With PET-OMat-S (machine-learned potential), we obtain for In$_4$AlAs$_2$NSb$_2$ (Cm) a formation energy per atom of -0.05 eV per atom.
Calculations on HfNb$_4$ (C2/m) with PBEsol yield a lowest zone-center optical phonon frequency (negative if imaginary) of 60.35 cm⁻¹.
With PET-OMat-S (machine-learned potential), we obtain for HfPdNi2Ge2 (P4mm) (+1% biaxial strain in the (001) plane) a strain energy of 1.247 meV/atom and an average in-plane normal stress (+ tensile, − compressive) of 1.409 GPa.
Calculations on SrCa4Mg (P4/mmm) with WC yield a density of states within about 0.2 eV of the Fermi energy of 1.167 states/eV per atom.
With HSE06, we obtain for ordered Mg$_{0.5}$Hg$_{0.5}$Te$_{0.75}$Se$_{0.25}$ (Cm) a formation energy per atom of -0.71 eV per atom.
Calculations on orthorhombic BiVO$_4$ with r2SCAN yield a calculated VBM–CBM gap of 2.79 eV.
With OFR2, we obtain for ZnYScAl (F$\bar{4}$3m) a density of states within about 0.2 eV of the Fermi energy of 0.586 states/eV per atom and a Fermi-surface average of v$_F$ of 3.688 10⁵ m/s.
With r2SCAN, we obtain for HfV2C2 (R-3m) a volumetric mass density of 8.728 g cm⁻³, an avg. NN distance r$_{NN}$ of 2.085 angstrom, a lattice constant a of 3.050 angstrom, a lattice parameter c of 21.56 angstrom and an average Hf-site bond length (6 nearest neighbors) of 2.285 angstrom.
Calculations on B7N6P (R3m) with mBEEF yield a density of states within about 0.4 eV of the Fermi energy of 0.054 states/eV per atom.
With AM05, we obtain for Sc$_5$YN$_6$ (Pmmm) (remark: doubtful: it includes the strain energy of another functional's geometry) a formation energy per atom of -2.12 eV per atom.
Calculations on YVOSe$_2$ (C2/m) (at 5 GPa) with HISS yield a magnetic moment of 0.40 Bohr magnetons per atom.
With PBEsol, we obtain for Fe3S4 (Fd-3m) (remark: doubtful) a lowest zone-center optical phonon frequency (negative if imaginary) of -99.43 cm⁻¹.
With rVV10, we obtain for CdI2-type VTe$_2$ a lowest zone-center optical phonon frequency (negative if imaginary) of 97.88 cm⁻¹.
With PET-MAD-S 1.6 (machine-learned potential), we obtain for BaB2SiO6 (R-3) an average volume per atom of 11.0 Å³/atom.
With mBEEF, we obtain for NiPt$_2$Ag$_3$Bi$_6$ (R$\bar{3}$) a density of states within about 0.4 eV of the Fermi energy of 0.354 states/eV per atom.
With r2SCAN, we obtain for SrLu2S2H4 (I4/mmm) (+1% uniaxial strain along [100], other dimensions held) a lowest zone-center optical phonon frequency (negative if imaginary) of 69.41 cm⁻¹.
Calculations on NbMo$_2$Al$_9$ (Fmmm) with PBEsol yield a density of states within about 0.4 eV of the Fermi energy of 0.404 states/eV per atom.
With SCAN, we obtain for ordered Ba$_{0.5}$Sr$_{0.5}$Zn$_2$ (P6/mmm) (remark: doubtful: it includes the strain energy of another functional's geometry) a formation energy per atom of -0.24 eV per atom.
Calculations on LiH2PO3S (Cm) with HSE06 (remark: doubtful: two programs disagree under PBEsol) yield a lattice constant a of 5.936 angstrom and a lattice constant b of 6.670 angstrom.
Calculations on antiperovskite Ca$_3$SnO (-4.5% strain along [111], no Poisson relaxation) with HSE06 yield a calculated VBM–CBM gap of 0.32 eV.
With PBEsol, we obtain for K$_2$H$_6$PbO$_6$ (R$\bar{3}$) (remark: doubtful: it relaxed to a cell whose proportions differ from the given one's by over 8%) a formation energy per atom of -1.25 eV per atom.
With r2SCAN, we obtain for ordered AuGa$_{0.5}$Al$_{0.5}$Se$_2$ (I$\bar{4}$2m) a lowest zone-center optical phonon frequency (negative if imaginary) of -38.97 cm⁻¹.
Calculations on Ti$_3$Rh (Fm$\bar{3}$m) with HSE06 (remark: not the ground state) yield a C$_{44}$ of 64.67 GPa, a maximum spin magnetic moment on a single atom of 1.586 μB, a ν$_H$ of 0.289, a longitudinal wave speed c$_L$ in a polycrystal of 6.296 km s⁻¹, a transverse elastic wave velocity in the polycrystal of 3.432 km s⁻¹ and a Debye temperature Θ$_D$ from the average sound velocity of 455.2 K.
Calculations on Mn$_3$ZnS$_2$Te$_2$ (R3m) (keeping the Cd$_3$ZnS$_2$Te$_2$ lattice) with HSE06 yield an avg. NN distance r$_{NN}$ of 2.551 angstrom and an average Mn-site bond length (4 nearest neighbors) of 2.669 angstrom.